First-principles data

DFT-r2SCAN gives MgAg2Sn in P4/mmm a formation enthalpy of -0.08 eV per atom. optPBE-vdW predicts that CaTiIr2Ge in I-4m2, tetragonal has a formation enthalpy of -0.72 eV per atom. DFT-HSE06 predicts that In4P3Sb in Pmm2 has a formation enthalpy of -0.28 eV per atom. PET-OMAD-S (machine-learned potential) predicts that PdCuSc2 in Fm-3m has a formation enthalpy of -0.60 eV per atom.